Simulation summary

Compound, Space group, System, Theory, Result
CsZn2BO3Cl2, R32, -1% biaxial strain in the (0001) plane, G0W0+BSE, binding energy of the lowest direct exciton 1.071 eV; energy of the lowest bright exciton 6.176 eV; refractive index at 589 nm with excitons 1.602
V3SnN, Pm-3m, -, vdW-DF3-opt2, density of states within about 0.2 eV of the Fermi level 1.106 states/eV per atom